DFT results

HSE06 run on Ag3Cd2BiO6 (C2/m, No. 12), biaxially strained by -3% in the (010) plane, cell otherwise fixed finished: calculated E_gap = 1.0 eV
PBEsol run on InGaSTe (Pm, No. 6), -1% isotropic strain within the (001) plane (remark: without LO-TO splitting) finished: top zone-centre optical mode = 316 1/cm
PBEsol run on Sn4CdSe5 (I4, No. 79), at the lattice parameters of Sn4GeSe5 finished: nearest-neighbor distance averaged over all atoms = 2.879 Å, mean bond length between the Cd site and its 5 nearest neighbours = 2.864 Å
HSE06 run on Cu2GaAlS4 (I-42m, No. 121) finished: calculated lowest direct bandgap = 2.196 eV